Computed values

According to HSE06 on r²SCAN geometries, an O atom (bonded to 2 In, 1 Ga and 1 Zn; 3.88 Å from the defect) at an O vacancy holding one H (charge +1; as H on metal; the missing O was bonded to 2 In and 1 Ga; nearest metals Ga at 2.0 Å, In at 2.1 Å, In at 2.7 Å, Ga at 3.0 Å and Zn at 3.3 Å) in a-InGaZnO₄ (low density, 5.53 g/cc) (remark: such values missed their lab check; a learned potential made the glass) has a ¹⁷O quadrupolar coupling constant C_Q of 2.68 MHz.